Calculated properties

When a freestanding (0001)-oriented α-Al2O3 (corundum structure, R-3c) film 7 cation layers thick (indexed on a 4.8 × 4.8 × 13.0 Å cell, 2×2 cell, bare, doped with 1 In for Al per 78 Å² cell, dopants in the outermost cation layer) is calculated with LDA on r²SCAN+rVV10 geometries (remark: the same calculation in r2SCAN+rVV10 missed its lab check), the segregation energy from the film's middle (negative if favorable) is -0.675 eV per In.